Cl substituting for Al at the Σ5 (310)[001] symmetric tilt grain boundary in L1_2-Al₃Sc, substituting for Al 1.0 Å from the boundary plane, one solute atom per 1.06 nm²; r2SCAN (remark: not checked against measurements); segregation energy E_seg (zero: solute substituting in bulk Al₃Sc, negative: bound): -1.97 eV